r2SCAN+rVV10 predicts that the reaction Hf-O + H2O → Hf-OH + H-O of one molecule with one Hf-O bond in amorphous HfSiO4 (at one 1.98 Å bond picked as typical, with the attacked Hf bonded to 6 O, and the leaving O to 1 Si and 1 Hf at an angle of 134° to the bond, at the transition state) (remark: a learned potential made the glass; other bonds change too; the attacked bond doesn't fully break) has an imaginary wavenumber with the rest of the glass held still of 214 cm-1, a distance from the attacked Hf to the leaving O of 2.15 Å, a distance from the attacked Hf to the molecule's O of 2.15 Å, a distance from the molecule's O to the transferred H of 2.08 Å and a distance from the leaving O to the transferred H of 0.97 Å.
r2SCAN+rVV10 predicts that the reaction Si-C + HF → Si-F + H-C of one molecule with one Si-C bond in SiBCN (amorphous, 8 at% H, model formula Si28B24N54C8H10) (at one 1.82 Å bond picked for a low transition state, with the attacked Si bonded to 3 N and 1 C, and the leaving C to 1 B and 2 Si at angles of 106° and 133° to the bond, at the transition state) (remark: the glass is a bond-switching model; other bonds change too; the attacked bond doesn't fully break) has an imaginary wavenumber with the rest of the glass held still of 51 cm-1, a distance from the attacked Si to the leaving C of 1.87 Å, a distance from the attacked Si to the molecule's F of 2.87 Å, a distance from the molecule's F to the transferred H of 1.41 Å and a distance from the leaving C to the transferred H of 1.22 Å.
r2SCAN+rVV10 predicts that the reaction Si-F + HF → Si-F + HF of one molecule with one Si-F bond in fluorosilicate glass (SiOF) with 7% F (modelled as Si36F8O68) (at one 1.58 Å bond picked as typical, with the attacked Si bonded to F at 1.58, O at 1.60, O at 1.61 and O at 1.61 Å, and the leaving F to 1 Si, at the transition state) (remark: the glass is a bond-switching model) has an imaginary wavenumber with the rest of the glass held still of 415 cm-1, a distance from the attacked Si to the leaving F of 1.78 Å, a distance from the attacked Si to the molecule's F of 1.91 Å, a distance from the molecule's F to the transferred H of 1.08 Å and a distance from the leaving F to the transferred H of 1.29 Å.
r2SCAN+rVV10 predicts that the reaction Si-H + NH3 → Si-NH2 + H2 of one molecule with one Si-H bond in Si36N22C28H54 model of a-SiCN:H at 39 at% H (at one 1.47 Å bond picked as typical, with the attacked Si bonded to 1 H and 3 N, and the leaving H to 1 Si, at the transition state) (remark: the glass is a bond-switching model) has an imaginary wavenumber with the rest of the glass held still of 1324 cm-1, a distance from the attacked Si to the leaving H of 1.88 Å, a distance from the attacked Si to the molecule's N of 1.89 Å, a distance from the molecule's N to the transferred H of 1.34 Å and a distance from the leaving H to the transferred H of 0.99 Å.
r2SCAN+rVV10 gives the reaction Si-H + H2O → Si-OH + H2 of one molecule with one Si-H bond in hydrogenated a-SiC containing 42 atom % H (Si40C44H60 supercell) (at one 1.48 Å bond picked as typical, with the attacked Si bonded to H at 1.48, C at 1.85, C at 1.87 and C at 1.89 Å, and the leaving H to 1 Si, at the transition state) (remark: the glass is a bond-switching model) an imaginary wavenumber with the rest of the glass held still of 640 cm-1, a distance from the attacked Si to the leaving H of 1.64 Å, a distance from the attacked Si to the molecule's O of 1.91 Å, a distance from the molecule's O to the transferred H of 1.07 Å and a distance from the leaving H to the transferred H of 1.26 Å.
r2SCAN+rVV10 gives the reaction Si-C + HF → Si-F + H-C of one molecule with one Si-C bond in Si46N32C26H28 model of a-SiCN:H at 21 at% H (at one 1.96 Å bond picked for a low transition state, with the attacked Si bonded to 1 N and 3 C, and the leaving C to 4 Si at angles of 85°, 110° and 132° to the bond, at the transition state) (remark: the glass is a bond-switching model) an imaginary wavenumber with the rest of the glass held still of 243 cm-1, a distance from the attacked Si to the leaving C of 2.17 Å, a distance from the attacked Si to the molecule's F of 2.26 Å, a distance from the molecule's F to the transferred H of 1.37 Å and a distance from the leaving C to the transferred H of 1.23 Å.
r2SCAN+rVV10 predicts that the reaction Si-O + H2 → Si-H + H-O of one molecule with one Si-O bond in organosilicate glass (SiCOH) with one methyl group to each Si (modelled as Si22C22O33H66) (at one 1.64 Å bond picked as typical, with the attacked Si bonded to 2 O and 2 C, and the leaving O to 2 Si at an angle of 149° to the bond, at the transition state) (remark: the glass is a bond-switching model) has an imaginary wavenumber with the rest of the glass held still of 1002 cm-1, a distance from the attacked Si to the leaving O of 2.01 Å, a distance from the attacked Si to the molecule's attacking H of 1.72 Å, a distance from the molecule's attacking H to the transferred H of 0.98 Å and a distance from the leaving O to the transferred H of 1.25 Å.
r2SCAN+rVV10 gives the reaction Si-O + H2O → Si-OH + H-O of one molecule with one Si-O bond in ZrSiO4 with an amorphous structure (one typical site, bond length 1.58 Å, attacked Si bound to 4 O, leaving O bound to 1 Si and 1 Zr with a bond angle of 140°, in the transition state) (remark: a learned potential made the glass; other bonds change too; the attacked bond doesn't fully break) an imaginary wavenumber with the rest of the glass held still of 887 cm-1, a distance from the attacked Si to the leaving O of 1.72 Å, a distance from the attacked Si to the molecule's O of 1.76 Å, a distance from the molecule's O to the transferred H of 1.31 Å and a distance from the leaving O to the transferred H of 1.14 Å.
r2SCAN+rVV10 gives the reaction Si-O + NH3 → Si-NH2 + H-O of one molecule with one Si-O bond in MgSiO3 with an amorphous structure (at one 1.56 Å bond picked for a low transition state and for a low product, with the attacked Si bonded to 4 O, and the leaving O to 1 Si and 1 Mg at an angle of 135° to the bond, at the transition state) (remark: a learned potential made the glass; other bonds change too; the attacked bond doesn't fully break; a higher saddle may lie on the way) an imaginary wavenumber with the rest of the glass held still of 225 cm-1, a distance from the attacked Si to the leaving O of 1.69 Å, a distance from the attacked Si to the molecule's N of 2.23 Å, a distance from the molecule's N to the transferred H of 1.87 Å and a distance from the leaving O to the transferred H of 0.98 Å.
r2SCAN+rVV10 predicts that the reaction Si-N + H2 → Si-H + H-N of one molecule with one Si-N bond in Si2N2O with an amorphous structure (at one 1.69 Å bond picked as typical, with the attacked Si bonded to 1 O and 3 N, and the leaving N to 3 Si at angles of 90° and 156° to the bond, at the transition state) (remark: a learned potential made the glass; the attacked bond doesn't fully break) has an imaginary wavenumber with the rest of the glass held still of 941 cm-1, a distance from the attacked Si to the leaving N of 1.83 Å, a distance from the attacked Si to the molecule's attacking H of 1.70 Å, a distance from the molecule's attacking H to the transferred H of 1.16 Å and a distance from the leaving N to the transferred H of 1.19 Å.
r2SCAN+rVV10 predicts that the reaction Si-N + CH3OH → Si-OCH3 + H-N of one molecule with one Si-N bond in Si44N62H26 supercell representing amorphous SiN:H with 20 at% H (at one 1.74 Å bond picked as typical, with the attacked Si bonded to 1 H and 3 N, and the leaving N to 3 Si at angles of 111° and 126° to the bond, at the transition state) (remark: the glass is a bond-switching model; the attacked bond doesn't fully break) has an imaginary wavenumber with the rest of the glass held still of 891 cm-1, a distance from the attacked Si to the leaving N of 1.82 Å, a distance from the attacked Si to the molecule's O of 2.23 Å, a distance from the molecule's O to the transferred H of 1.27 Å and a distance from the leaving N to the transferred H of 1.20 Å.
r2SCAN+rVV10 predicts that the reaction Si-N + H2O → Si-OH + H-N of one molecule with one Si-N bond in SiN:H (Si-rich, amorphous, H content 13 at.%, model Si52N56H16) (transition state for attack at the Si of one SiN4 unit, on a typical 1.71 Å bond whose leaving N is shared by 3 Si at 105° and 117° to it) (remark: the glass is a bond-switching model; the attacked bond doesn't fully break) has an imaginary wavenumber with the rest of the glass held still of 1379 cm-1, a distance from the attacked Si to the leaving N of 1.82 Å, a distance from the attacked Si to the molecule's O of 1.87 Å, a distance from the molecule's O to the transferred H of 1.26 Å and a distance from the leaving N to the transferred H of 1.32 Å.
r2SCAN+rVV10 predicts that the reaction Si-Si + HF → Si-F + H-Si of one molecule with one Si-Si bond in amorphous SiO_x (x = 1.5) in a supercell of composition Si44O66 (at one 2.33 Å bond picked for a low transition state, with the attacked Si bonded to 2 O and 2 Si, and the leaving Si to 2 O and 2 Si at angles of 101°, 111° and 122° to the bond, at the transition state) (remark: the glass is a bond-switching model; the highest of 2 saddles) has an imaginary wavenumber with the rest of the glass held still of 693 cm-1, a distance from the attacked Si to the leaving Si of 2.58 Å, a distance from the attacked Si to the molecule's F of 2.93 Å, a distance from the molecule's F to the transferred H of 1.43 Å and a distance from the leaving Si to the transferred H of 1.76 Å.
r2SCAN+rVV10 gives the reaction Si-O + H2 → Si-H + H-O of one molecule with one Si-O bond in organosilicate glass (SiCOH) with CH2 as a quarter of its bridges (modelled as Si32C16O48H32) (at one 1.63 Å bond picked as typical, with the attacked Si bonded to 4 O, and the leaving O to 2 Si at an angle of 128° to the bond, at the transition state) (remark: the glass is a bond-switching model) an imaginary wavenumber with the rest of the glass held still of 999 cm-1, a distance from the attacked Si to the leaving O of 1.96 Å, a distance from the attacked Si to the molecule's attacking H of 1.67 Å, a distance from the molecule's attacking H to the transferred H of 1.01 Å and a distance from the leaving O to the transferred H of 1.21 Å.
r2SCAN+rVV10 predicts that the reaction Si-OH + H2 → Si-H + H2O of one molecule with one Si-OH bond in Si36O75H6 model of amorphous SiO2 with a 1:6 OH-to-Si ratio (at one 1.6 Å bond picked for a low product, with the attacked Si bonded to 4 O, and the leaving O to 1 H and 1 Si at an angle of 118° to the bond, at the transition state) (remark: the glass is a bond-switching model; the highest of 2 saddles) has an imaginary wavenumber with the rest of the glass held still of 1300 cm-1, a distance from the attacked Si to the leaving O of 1.72 Å, a distance from the attacked Si to the molecule's attacking H of 1.70 Å, a distance from the molecule's attacking H to the transferred H of 1.12 Å and a distance from the leaving O to the transferred H of 1.14 Å.
r2SCAN+rVV10 gives the reaction Si-O + NH3 → Si-NH2 + H-O of one molecule with one Si-O bond in amorphous SiO_x (x = 1.75) in a supercell of composition Si40O70 (at one 1.63 Å bond picked for a low product, with the attacked Si bonded to 4 O, and the leaving O to 2 Si at an angle of 139° to the bond, at the transition state) (remark: the glass is a bond-switching model) an imaginary wavenumber with the rest of the glass held still of 124 cm-1, a distance from the attacked Si to the leaving O of 2.51 Å, a distance from the attacked Si to the molecule's N of 1.83 Å, a distance from the molecule's N to the transferred H of 1.05 Å and a distance from the leaving O to the transferred H of 1.69 Å.